## MgZnCl4 (P2/m)
PBEsol+D3 results
remark: without LO-TO splitting
highest zone-center phonon: 357 cm⁻¹